[r2SCAN+rVV10] a bilayer of α-In2Se3 (fourfold side down) on α-In2Se3 (fourfold side up) sliding from AcBbA BcCaB to AcBbA CaAbC stacking, at -2% biaxial strain, sites lettered from the bottom, anions in capitals (remark: not checked against measurements; a layer's own planes slip at some shifts, so it may keep its form only by symmetry): energy of a shear domain wall (Frenkel-Kontorova model) = 0.637 eV/nm, energy of a tensile domain wall (Frenkel-Kontorova model) = 1.197 eV/nm, width of a tensile domain wall (Frenkel-Kontorova model) = 7.35 nm
[optB86b-vdW] 0°-aligned WSe2 bilayer undergoing interlayer slip from AbA-BcB to AbA-CaC stacking, at 2 GPa vertical pressure, sites listed from the bottom up, capitals for anions (remark: not checked against measurements; sensitive to the choice of valence shells): energy of a shear domain wall (Frenkel-Kontorova model) = 1.258 eV/nm, energy of a tensile domain wall (Frenkel-Kontorova model) = 1.966 eV/nm, width of a tensile domain wall (Frenkel-Kontorova model) = 4.82 nm